Calculated properties

Compound & System & Method & Remark & ΔEB(Co 2p3/2) relative to the substrate line [eV] & Initial-state component of the Co 2p3/2 binding energy shift with respect to the substrate line [eV] & Final-state (screening) contribution to the Co 2p3/2 binding energy shift from the substrate line [eV] \\
\hline
adsorbate-free Co (0001) facet & surface Co atom (bonded to 9 Co, and to I and Hf of the adsorbate; level with the adsorbate-free surface's top heavy atom; one of 2 alike) beside intact adsorbed HfI4, coverage 1.19 per nm² & r2SCAN ΔSCF on r2SCAN+rVV10 geometries & its lab check passed, but had no case like this; about the mean of a spin-split line & -0.11 & -0.13 & 0.02 \\